Formula & Space group & Case & Theory & Remark & Isotropic ²⁹Si hyperfine coupling a [MHz] & Axial ²⁹Si hyperfine coupling b (A∥ = a + 2b) [MHz] \\
\hline
3C-SiC & #216 & P_Si-V_C, 3C polytype, charge 0, spin 1/2, about Cs symmetry, nucleus: Si with 4 C at 1.87 to 1.89 Å, 3.03 Å from the atom with the most spin & HSE06 & the isotropic part lacks core polarization & -22.1 & -2.83 \\